compound, system, theory, remark, result
"Cl/NH-terminated β-Si3N4(0001) (6.0 Cl/nm², 6.0 NH/nm²)", "etch step (*N)2(*NH)SiCl + H2O(g) → (*N)2(*NH)Si(OH) + HCl(g) (H2O replacing Cl), 1.50 nm² cell", r2SCAN+rVV10, charges from the smooth valence density, partial charge (Bader) on the reacting silicon at the transition state 3.04 e; partial charge (Bader) on the reacting chlorine at the transition state -0.71 e; partial charge (Bader) on the reacting oxygen at the transition state -1.43 e; partial charge (Bader) on the reacting hydrogen at the transition state 0.68 e
α-quartz SiO2(10-10) with 7.6 vicinal silanols per nm², "etch step (*O)3SiF + HF(g) + H2O(g) → (*O)2SiF2 + *OH + H2O(g) (HF breaking the Si-O back bond, with H2O as the proton's relay), 1.31 nm² cell", r2SCAN+rVV10, the reference surface relaxed to a lower form, QTAIM charge of the reacting Si atom in the transition state 3.38 e; QTAIM charge of the reacting F atom in the transition state -0.82 e